Calculations on a neutral O vacancy in Ba2HfO4 (space group I4/mmm) (site 4e at 0 0 0.16, O-rich) with r2SCAN yield a unrelaxed formation energy of 6.83 eV and a change of net moment of 0.0 μB.

Calculations on a neutral In vacancy in In4Sn3O12 (space group P1) (site 1a at 0.09 0.55 0.25, In-rich) with r2SCAN yield a unrelaxed formation energy of 10.49 eV and a change of net moment of 1 μB.